Simulation summary

With SG4, we obtain for C2H3AgClN (No. 11) (at 1.5 GPa) a mean electron effective mass of 1.88 m_e.
With rVV10, we obtain for SnVW2S8 (No. 44) ((010)-plane biaxial strain: -1.5%) a net magnetic moment of 0.10 μB/atom.
Calculations on Zn5Au4 (No. 139) with PET-OMat-S (machine-learned potential) yield an elastic constant C11 of 100.8 GPa, an elastic constant C12 of 126.8 GPa, an elastic constant C13 of 93.73 GPa, an elastic constant C33 of 115.7 GPa and an elastic constant C44 of 26.82 GPa.
With RPA@PBEsol, we obtain for MnFe (No. 51) (remark: doubtful: it includes the strain energy of another functional's geometry) a formation energy of 0.10 eV/atom.
Calculations on NiLiNa2H6 (No. 225) with PBEsol yield a Poisson's ratio (Hill average) of 0.196, a longitudinal speed of sound in a polycrystal of 6.021 km/s, a transverse speed of sound in a polycrystal of 3.704 km/s and an elastic Debye temperature of 590.6 K.
Calculations on In2SSe2 (No. 71) with r2SCAN yield a calculated band gap of 0.29 eV.
Calculations on SnMg6SiNF (No. 216) (-2.4% strain applied along the [111] axis) with PET-MAD-S 1.6 (machine-learned potential) yield a volume of 16.0 Å³/atom.
With rev-vdW-DF2, we obtain for ordered TiSi0.5Ge0.5 (No. 47) a volume of 15.5 Å³/atom.
With PBEsol, we obtain for CuAu-ordered GaP0.5As0.5 (remark: doubtful: the k-mesh, or the interpolation on it, may be too coarse) a static dielectric constant of 14.3.
With PBEsol, we obtain for L21 SnCo2Zr (remark: doubtful) a formation energy of -0.40 eV/atom.
Calculations on CaSiSe3 (No. 221) with r2SCAN yield a bulk modulus of 61 GPa.
Calculations on Pb6CoLa (No. 123) with PET-OMat-S (machine-learned potential) (remark: without LO-TO splitting) yield a highest zone-center phonon frequency of 125 cm-1.
Calculations on La2SSe2 (No. 12) with PBEsol yield a volume of 32.4 Å³/atom.
With LDA, we obtain for BiPt4Hf4Sb3 (No. 42) a density of states within about 0.4 eV of the Fermi level of 0.624 states/eV per atom.
With vdW-DF2, we obtain for InAl4P2Sb3 (No. 44) a calculated band gap of 0.30 eV.
Calculations on Cr2GaNaO8 (No. 12) with PET-MAD-S 1.6+D3(BJ) (machine-learned potential) yield a shear modulus (Hill average) of 32.42 GPa, a Young's modulus (Hill average) of 80.49 GPa, a Poisson's ratio (Hill average) of 0.241, a longitudinal speed of sound in a polycrystal of 5.203 km/s, a transverse speed of sound in a polycrystal of 3.038 km/s and an elastic Debye temperature of 428.9 K.